First-principles data

formula, symmetry, system, method, remark, substitution energy [eV]
CaTiNbIr2, I-4m2, "Sc substituting for Ca, 1 in 5", DFT (r2SCAN), -, 0.02
GaN, -, "Sb replacing Ga, substitution level 1/18", DFT (PBEsol), -, 4.42
Zr5MnSb3, P63/mcm, "W substituting for Zr (8-fold site), 1 in 20", DFT (r2SCAN), -, 2.72
D022 VPd3, I4/mmm, "Fe substituting for Pd (site 2 of 2), 1 in 24", DFT (PBEsol), doubtful, 0.56
Ba2CuN2, I4/mmm, "Sr replacing Ba, substitution level 1/10", hybrid DFT (HSE06), -, -0.14
ordered Sn0.4375Ge0.375Si0.1875, Pm, "Pb replacing Sn (site 1 of 7), substitution level 1/14", DFT-LDA, doubtful: it includes the strain energy of another functional's geometry, 0.43
pyrochlore-type La2Zr2O7, -, "Lu replacing La, substitution level 1/8", DFT (r2SCAN), -, 0.39
chalcopyrite CuAlS2, I-42d, "Se replacing Cu, substitution level 1/8", PET-OMat-S (machine-learned potential), -, 2.39
ordered SnS0.75Se1.25, P3m1, "I replacing Se (site 2 of 5), substitution level 1/15", rev-vdW-DF2, doubtful, -0.13
ordered InAs0.2Sb0.8, I-4, "Sn replacing Sb, substitution level 1/12", DFT-LDA, doubtful: it includes the strain energy of another functional's geometry, 0.64
TaPd, P4/nmm, "Bi substituting for Pd, 1 in 16", DFT (r2SCAN), -, 2.43
alpha-P3N5, C2/c, "O replacing N (site 2 of 3), substitution level 1/20", DFT (r2SCAN), -, -0.07
CaCu2O3, Pmmn, "Li replacing Ca, substitution level 1/8", hybrid DFT (HSE06), "doubtful: the cells may differ in a second way, such as a distortion that only some of them made, so their differences needn't come from the stated change", 2.71
Sr4PdZn3, Pmm2, "Al replacing Zn (site 3 of 3), substitution level 1/12", DFT (r2SCAN), -, 0.07
Hf3TiSe6Te2, P2/m, "I substituting for Se (next to 3 Hf), 1 in 24", optB88-vdW, doubtful: it includes the strain energy of another functional's geometry, 0.25
YSc2N3, P-3m1, "Zr replacing Sc, substitution level 1/8", DFT (PBEsol), -, -0.54
Cu2GeSSe2, Cm, "Sb replacing Ge, substitution level 1/5", SG4, doubtful: it includes the strain energy of another functional's geometry, 0.41
ordered CdSe0.5Te0.5, Pmc2_1, "Sb replacing Se, substitution level 1/8", hybrid DFT (HSE06), -, 2.33
PbSn3S4, Pm, "Br substituting for S (site 3 of 4), 1 in 16", DFT-LDA, doubtful: it includes the strain energy of another functional's geometry, 0.14
Ti4Cu2O, Fd-3m, "H substituting for O, 1 in 4", DFT (r2SCAN), -, 5.64
InAl4P2As3, Imm2, "Cd replacing Al (site 1 of 4), substitution level 1/12", DFT (r2SCAN), -, 1.78
ordered Ge0.375Si0.625, P-4m2, "Sn replacing Si (next to 2 Ge and 2 Si), substitution level 1/20", r²SCAN+SOC, -, 0.46
Hf2TaSnS8, P3m1, "Ti replacing Hf (site 2 of 2), substitution level 1/8", DFT (r2SCAN), doubtful: it includes the strain energy of another functional's geometry, 0.97
Ti5Te4, I4/m, "Cl substituting for Te, 1 in 12", DFT (r2SCAN), -, 0.18
A15 Nb3Al, Pm-3n, "Cr replacing Al, substitution level 1/16", DFT (r2SCAN), -, 1.10
Ti3Si, Cmcm, "Al replacing Si, substitution level 1/8", r²SCAN+SOC, doubtful: it includes the strain energy of another functional's geometry, 0.80
MnGaGe, P4/nmm, "Re replacing Mn, substitution level 1/8", DFT (r2SCAN), -, 0.51
MgBeCd2Te4, P1, "As replacing Te (site 1 of 4), substitution level 1/16", WC, doubtful: it includes the strain energy of another functional's geometry, 1.45
SnGe3, Cm, "Bi substituting for Ge (site 10 of 12), 1 in 36", DFT (PBEsol), -, 0.74
Hg3Se2Te, Cc, "Sb substituting for Te, 1 in 6", SG4, doubtful: it includes the strain energy of another functional's geometry, 0.96
Hf2ZrS4Se2, P3m1, "Br replacing Se (next to 3 Hf), substitution level 1/8", rVV10, -, -0.29
2H ε-GaSe, -, "Cd replacing Se (site 2 of 2), substitution level 1/16", HSE06+D3(BJ), doubtful, 3.48